At the vdW-DF2 level, the Mn₃Rh₂Pt(10-10) surface (space group P-3m1) (slab thickness = 7.4 Å) shows a density of states within about 0.2 eV of the Fermi level of 0.987 states/eV per atom, a spin polarisation near the Fermi level of 33.79 % and a largest spin moment on one atom of 4.193 μB.
At the HSE06 hybrid DFT level, a (110) slab of YScCu (around 12 Å in thickness, indices relative to the ordered structure's axes, outermost Cu exchanged for Pd) shows a density of states within about 0.2 eV of the Fermi level of 0.634 states/eV per atom, a spin polarisation near the Fermi level of 19.47 % and a largest spin moment on one atom of 0.140 μB.
According to r2SCAN meta-GGA, the (10-10) surface of TaIrRh (space group P63/mmc) (11.4 Å film) has a density of states within about 0.2 eV of the Fermi level of 0.648 states/eV per atom.
At the r2SCAN+D3(BJ)-ATM level, the (11-20) surface of MgPt2Zn2Ga2 (space group R-3m) (10.8 Å film) shows a density of states within about 0.2 eV of the Fermi level of 0.375 states/eV per atom.
At the r2SCAN meta-GGA level, the Y₃Pd₂Al(110) surface (space group P4/mmm) (slab thickness = 7.3 Å) shows a density of states within about 0.2 eV of the Fermi level of 0.574 states/eV per atom.
According to HSE12, the V₂Sn(101) surface (space group I4/mmm) (slab thickness = 6.1 Å) has a density of states within about 0.2 eV of the Fermi level of 0.373 states/eV per atom.
At the HSE12s level, the Fe₃Co₂Pt₄Ni(110) surface (space group Pmm2) (slab thickness = 8.6 Å) shows a density of states within about 0.2 eV of the Fermi level of 0.298 states/eV per atom, a spin polarisation near the Fermi level of -24.75 % and a largest spin moment on one atom of 3.636 μB.
According to HSE12s, the VSn₂(100) surface (space group I4/mcm) (slab thickness = 10.0 Å) has a density of states within about 0.2 eV of the Fermi level of 0.525 states/eV per atom.
At the DFT (PBEsol) level, Fe2Al (space group I4/mmm) (remark: doubtful: it relaxed to a cell whose proportions differ from the given one's by over 8%) shows a density of states within about 0.2 eV of the Fermi level of 0.981 states/eV per atom, a mean Fermi velocity of 2.441 10⁵ m/s, a spin polarisation near the Fermi level of 8.57 % and a largest spin moment on one atom of 1.844 μB.
According to TM, ZrNbNiP (space group P2₁/m) has a density of states within about 0.2 eV of the Fermi level of 0.780 states/eV per atom.
According to r2SCAN+SOC, the (001) surface of AgIn4 (space group I4/m) (9.8 Å film) (remark: doubtful: the cells may differ in a second way, such as a distortion that only some of them made, so their differences needn't come from the stated change) has a density of states within about 0.2 eV of the Fermi level of 0.366 states/eV per atom.
According to DFT (PBEsol), the Y₂ZnIn(110) surface (space group Fm-3m) (slab thickness = 7.7 Å) (remark: doubtful) has a density of states within about 0.2 eV of the Fermi level of 0.871 states/eV per atom.